Computed values

Bi5S7 (C2/m), neutral missing sulfur atom (site 2 of 4), 36-site supercell | r2SCAN meta-GGA | D(E) averaged from about 0.4 eV below to about 0.4 eV above E_F: 0.114 states/eV per atom